DFT results

melilite-type Be2Gd2GeO7
functional: r2SCAN
one-dimensional rms displacement of Gd atoms at 298 K: 0.064 Å
one-dimensional rms displacement of Be atoms at 298 K: 0.071 Å
one-dimensional rms displacement of Ge atoms at 298 K: 0.057 Å
one-dimensional rms displacement of O atoms at 298 K: 0.075 Å

AgHg2InS4 [I-42m]
functional: r²SCAN+rVV10
one-dimensional rms displacement of Ag atoms at 298 K: 0.199 Å
one-dimensional rms displacement of Hg atoms at 298 K: 0.197 Å
one-dimensional rms displacement of In atoms at 298 K: 0.130 Å
one-dimensional rms displacement of S atoms at 298 K: 0.142 Å

Al4CaTe7 [Pmn2_1]
functional: r²SCAN+rVV10
one-dimensional rms displacement of Ca atoms at 298 K: 0.157 Å
one-dimensional rms displacement of Al atoms at 298 K: 0.122 Å
one-dimensional rms displacement of Te atoms at 298 K: 0.126 Å

AlBa2O6Ru [R-3m]
functional: r2SCAN
one-dimensional rms displacement of Ba atoms at 298 K: 0.077 Å
one-dimensional rms displacement of Al atoms at 298 K: 0.065 Å
one-dimensional rms displacement of Ru atoms at 298 K: 0.054 Å
one-dimensional rms displacement of O atoms at 298 K: 0.079 Å

Ag2ScAlTe4 [I-4]
functional: r²SCAN+rVV10
one-dimensional rms displacement of Ag atoms at 298 K: 0.203 Å
one-dimensional rms displacement of Sc atoms at 298 K: 0.145 Å
one-dimensional rms displacement of Al atoms at 298 K: 0.140 Å
one-dimensional rms displacement of Te atoms at 298 K: 0.153 Å

ReSTe [F-43m]
functional: r2SCAN
one-dimensional rms displacement of Re atoms at 298 K: 0.061 Å
one-dimensional rms displacement of Te atoms at 298 K: 0.072 Å
one-dimensional rms displacement of S atoms at 298 K: 0.076 Å

O3PrRh [Pnma]
functional: r2SCAN
one-dimensional rms displacement of Pr atoms at 298 K: 0.069 Å
one-dimensional rms displacement of Rh atoms at 298 K: 0.056 Å
one-dimensional rms displacement of O atoms at 298 K: 0.079 Å

Cl6OYb4 [P6_3mc]
functional: r2SCAN
one-dimensional rms displacement of Yb atoms at 298 K: 0.122 Å
one-dimensional rms displacement of O atoms at 298 K: 0.101 Å
one-dimensional rms displacement of Cl atoms at 298 K: 0.126 Å

normal spinel In2MgS4
functional: r2SCAN
one-dimensional rms displacement of Mg atoms at 298 K: 0.103 Å
one-dimensional rms displacement of In atoms at 298 K: 0.103 Å
one-dimensional rms displacement of S atoms at 298 K: 0.095 Å

LiMgPdSn-type AlCoFeTi
functional: r2SCAN
one-dimensional rms displacement of Ti atoms at 298 K: 0.054 Å
one-dimensional rms displacement of Fe atoms at 298 K: 0.054 Å
one-dimensional rms displacement of Co atoms at 298 K: 0.055 Å
one-dimensional rms displacement of Al atoms at 298 K: 0.060 Å

zinc blödite (Na2Zn(SO4)2·4H2O)
functional: r2SCAN
one-dimensional rms displacement of Na atoms at 298 K: 0.128 Å
one-dimensional rms displacement of Zn atoms at 298 K: 0.107 Å
one-dimensional rms displacement of H atoms at 298 K: 0.175 Å
one-dimensional rms displacement of S atoms at 298 K: 0.097 Å
one-dimensional rms displacement of O atoms at 298 K: 0.127 Å

FMoO4Sm [P2_1/c]
functional: r2SCAN
one-dimensional rms displacement of Sm atoms at 298 K: 0.078 Å
one-dimensional rms displacement of Mo atoms at 298 K: 0.081 Å
one-dimensional rms displacement of O atoms at 298 K: 0.109 Å
one-dimensional rms displacement of F atoms at 298 K: 0.118 Å

pyrochlore Ho2O7Sn2
functional: r2SCAN
one-dimensional rms displacement of Ho atoms at 298 K: 0.073 Å
one-dimensional rms displacement of Sn atoms at 298 K: 0.052 Å
one-dimensional rms displacement of O atoms at 298 K: 0.075 Å

Ca4Al6O13 [I-43m]
functional: r2SCAN
one-dimensional rms displacement of Ca atoms at 298 K: 0.092 Å
one-dimensional rms displacement of Al atoms at 298 K: 0.079 Å
one-dimensional rms displacement of O atoms at 298 K: 0.101 Å

FeGa2Se4 [P-42m]
functional: r2SCAN
one-dimensional rms displacement of Fe atoms at 298 K: 0.107 Å
one-dimensional rms displacement of Ga atoms at 298 K: 0.103 Å
one-dimensional rms displacement of Se atoms at 298 K: 0.103 Å

Ag2Mg3F8 [C2/m]
functional: r2SCAN
one-dimensional rms displacement of Ag atoms at 298 K: 0.128 Å
one-dimensional rms displacement of Mg atoms at 298 K: 0.104 Å
one-dimensional rms displacement of F atoms at 298 K: 0.119 Å